LAK on r2SCAN geometries gives an O atom (bonded to 2 In and 2 Zn; 3.61 Å from the defect) at interstitial H (charge +1; as a hydroxyl; nearest metals Ga at 2.4 Å, In at 2.6 Å, Zn at 2.7 Å, Zn at 2.7 Å and Ga at 2.9 Å) in amorphous InGaZnO$_{4}$ quenched at 3 K/ps (remark: such values missed their lab check; a learned potential made the glass) a quadrupole coupling C_Q of ¹⁷O of -2.65 MHz.
r²SCAN gives an O atom (of a hydroxyl; neighbours Zn at 2.05 Å (which has 4 O), In at 2.37 Å (5 O), In at 2.41 Å (6 O); H at 0.970 Å; 0.97 Å from the defect) at interstitial H (charge -1; as a hydroxyl; nearest metals Zn at 2.4 Å, Zn at 2.5 Å, In at 2.6 Å, In at 2.6 Å and In at 3.1 Å) in amorphous oxide with a metal composition of In:Ga:Zn = 5:1:6 (remark: such values missed their lab check; a learned potential made the glass; it may ionize in a larger cell; metals trap two of the electrons, and in HSE06 such forms are almost never as stable as charge +1; includes a lasting rearrangement of the glass) a quadrupole coupling C_Q of ¹⁷O of -6.31 MHz and a field-gradient asymmetry η of 0.42.
LAK on r2SCAN geometries gives an O atom (bonded to 4 Ga; 3.33 Å from the defect) at an O vacancy (charge 0; the missing O was bonded to 3 Ga; nearest metals Ga at 1.3 Å, Ga at 1.7 Å, Ga at 2.4 Å, Ga at 3.3 Å and Ga at 3.7 Å) in glassy Ga$_{2}$O$_{3}$ (remark: such values missed their lab check; a learned potential made the glass) a quadrupole coupling C_Q of ¹⁷O of 2.21 MHz.
HSE06 on r2SCAN geometries gives an O atom (bonded to 4 Zn; 2.66 Å from the defect) at interstitial H (charge -1; as H on metal; nearest metals Zn at 1.7 Å, Zn at 1.8 Å, Zn at 2.2 Å, Zn at 2.7 Å and Zn at 2.9 Å) in amorphous oxide with a metal composition of In:Ga:Zn = 1:1:4 (remark: such values missed their lab check; a learned potential made the glass; usually not the lowest form at this charge) a quadrupole coupling C_Q of ¹⁷O of 0.63 MHz.
HSE06 on r2SCAN geometries predicts that an O atom (bonded to 1 In and 2 Ga; to 2 In and 2 Ga without the defect; 3.23 Å from the defect) at an O vacancy (charge 0; the missing O was bonded to 2 In, 1 Ga and 1 Zn; nearest metals In at 1.8 Å, In at 1.9 Å, Ga at 2.2 Å, Zn at 2.5 Å and Ga at 3.6 Å) in amorphous oxide with a metal composition of In:Ga:Zn = 1:3:2 (remark: such values missed their lab check; a learned potential made the glass) has a quadrupole coupling C_Q of ¹⁷O of 5.50 MHz.
r²SCAN gives an O atom (bonded to 2 Ga and 2 Zn at 1.87 to 2.10 Å) in amorphous Ga-Zn oxide (Ga:Zn = 1:1) (defect-free, quenched sample 2) (remark: such values missed their lab check; a learned potential made the glass) a quadrupole coupling C_Q of ¹⁷O of 3.03 MHz and a field-gradient asymmetry η of 0.72.
HSE06 on r2SCAN geometries gives an O atom (bonded to 3 In and 1 Zn at 2.00 to 2.32 Å) in amorphous In-Ga-Zn oxide (In:Ga:Zn = 4:2:3) (defect-free, quenched sample 5) (remark: such values missed their lab check; a learned potential made the glass) a quadrupole coupling C_Q of ¹⁷O of 3.28 MHz.
HSE06 on r2SCAN geometries gives an O atom (bonded to 2 Ga and 1 Zn; 3.48 Å from the defect) at interstitial H (charge -1; as a hydroxyl; nearest metals Ga at 2.4 Å, Zn at 2.5 Å, Zn at 2.5 Å, Ga at 2.8 Å and In at 3.0 Å) in amorphous oxide with a metal composition of In:Ga:Zn = 1:4:1 (remark: such values missed their lab check; a learned potential made the glass; it may ionize in a larger cell; metals trap two of the electrons, and in HSE06 such forms are almost never as stable as charge +1) a quadrupole coupling C_Q of ¹⁷O of 5.20 MHz.
LAK on r2SCAN geometries predicts that an O atom (bonded to 1 Ga and 2 Zn at 1.86 to 2.02 Å) in amorphous In-Ga-Zn oxide (In:Ga:Zn = 2:2:1) (defect-free, quenched sample 4) (remark: such values missed their lab check; a learned potential made the glass) has a quadrupole coupling C_Q of ¹⁷O of 3.74 MHz.
HSE06 on r2SCAN geometries gives an O atom (bonded to 2 In, 1 Ga and 1 Zn; 2.74 Å from the defect) at an O vacancy holding two H (charge +2; as one H on metal and a hydroxyl; the missing O was bonded to 3 In and 1 Ga; nearest metals In at 2.2 Å, In at 2.2 Å, In at 2.3 Å, Ga at 2.4 Å and In at 3.1 Å) in amorphous oxide with a metal composition of In:Ga:Zn = 4:1:1 (remark: such values missed their lab check; a learned potential made the glass) a quadrupole coupling C_Q of ¹⁷O of -2.94 MHz.
r²SCAN gives an O atom (bonded to 3 In and 1 Zn at 2.01 to 2.47 Å) in amorphous oxide with a metal composition of In:Ga:Zn = 3:1:1 (defect-free, quenched sample 3) (remark: such values missed their lab check; a learned potential made the glass) a quadrupole coupling C_Q of ¹⁷O of -1.91 MHz and a field-gradient asymmetry η of 0.26.
LAK on r2SCAN geometries predicts that an O atom (bonded to 1 In and 2 Zn; 2.55 Å from the defect) at interstitial H (charge -1; as H on metal; nearest metals Zn at 1.6 Å, Zn at 1.6 Å, In at 2.7 Å, Zn at 3.1 Å and Zn at 3.2 Å) in amorphous oxide with a metal composition of In:Ga:Zn = 1:3:6 (remark: such values missed their lab check; a learned potential made the glass; usually not the lowest form at this charge; includes a lasting rearrangement of the glass) has a quadrupole coupling C_Q of ¹⁷O of 3.69 MHz.
HSE06 on r2SCAN geometries predicts that an O atom (bonded to 3 In; 2.98 Å from the defect) at an O vacancy holding one H (charge -1; as H on metal; the missing O was bonded to 4 In; nearest metals In at 1.9 Å, In at 2.1 Å, In at 2.3 Å, In at 2.6 Å and Zn at 3.1 Å) in amorphous In-Zn oxide (In:Zn = 1:1) (remark: such values missed their lab check; a learned potential made the glass; it may ionize in a larger cell; metals trap two of the electrons, and in HSE06 such forms are almost never as stable as charge +1) has a quadrupole coupling C_Q of ¹⁷O of -3.68 MHz.
r²SCAN gives an O atom (bonded to 4 In; 3.00 Å from the defect) at interstitial H (charge -1; as H on metal; nearest metals In at 1.9 Å, In at 2.0 Å, In at 2.8 Å, In at 2.8 Å and In at 3.1 Å) in glassy In$_{2}$O$_{3}$ (remark: such values missed their lab check; a learned potential made the glass; usually not the lowest form at this charge; includes a lasting rearrangement of the glass) a quadrupole coupling C_Q of ¹⁷O of -2.70 MHz and a field-gradient asymmetry η of 0.72.
LAK on r2SCAN geometries predicts that an O atom (bonded to 1 In and 2 Ga; 3.94 Å from the defect) at an O vacancy (charge 0; the missing O was bonded to 2 In and 2 Ga; nearest metals In at 2.1 Å, In at 2.1 Å, Ga at 2.1 Å, Ga at 2.4 Å and In at 3.5 Å) in amorphous oxide with a metal composition of In:Ga:Zn = 3:2:1 (remark: such values missed their lab check; a learned potential made the glass) has a quadrupole coupling C_Q of ¹⁷O of 2.70 MHz.
LAK on r2SCAN geometries gives an O atom (bonded to 2 Ga and 1 Zn; 4.00 Å from the defect) at an O vacancy (charge 0; the missing O was bonded to 3 Ga; nearest metals Ga at 1.6 Å, Ga at 1.8 Å, Ga at 2.4 Å, Zn at 2.7 Å and Ga at 3.5 Å) in amorphous oxide with a metal composition of In:Ga:Zn = 1:2:1 (remark: such values missed their lab check; a learned potential made the glass) a quadrupole coupling C_Q of ¹⁷O of 4.36 MHz.